Calculated properties

[PBEsol on rescaled r²SCAN geometries] Ru in P63/mmc, Mo-C pair (Mo on Ru's site and interstitial C), 96-site supercell, 4.53 Å apart, sharing 1 host neighbour, C beside 6 Ru (remark: not checked against measurements; may not be converged with the k-mesh): E_bind (> 0 attractive, < 0 repulsive) = 0.009 eV
[PBEsol on rescaled r²SCAN geometries] copper in #225, complex of two cobalt atoms replacing two copper atoms, 108-atom host supercell (remark: the same calculation in r2SCAN missed its lab check on indium's pairs in Cu and Ag): binding energy of the lowest-energy configuration found (positive = attractive) = 0.179 eV
[PBEsol on rescaled r²SCAN geometries] molybdenum in #229, B-O interstitial pair, supercell of 108 sites, pair distance 3.54 Å, 1 shared host neighbour, B with 6 and O with 5 neighbouring Mo (remark: not checked against measurements; the interaction reaches far, so further shells and periodic images may matter): E_bind (> 0 attractive, < 0 repulsive) = 0.484 eV